Nb3In (Pm-3n, cubic) was studied in DFT-PBEsol, where its density of states within about 0.4 eV of the Fermi energy equals 1.327 states/eV per atom and its maximum phonon frequency at Γ (simulation cell) equals 200.4 1/cm.